{"formula": "antipolar orthorhombic Pbca ZrO2 with a germanium cation fraction of 6.25%", "case": "clamped to the polar phase's (111) plane at -1% biaxial strain, in its own lowest orientation, one quasi-random Zr30Ge2O64 cell", "xc": "r2SCAN+rVV10", "remark": "not checked against measurements", "calculated band gap (counting any defect levels) [eV]": 3.87}